Calculated properties

Compound & Symmetry & Theory & Surface energy [J m⁻²] \\
\hline
MnSc2S4(103) surface & Imma, orthorhombic & r²SCAN & 0.65 \\